First-principles data

r2SCAN+rVV10 gives SmCd2Pb in P4/mmm an energy of formation of -0.4 eV per atom.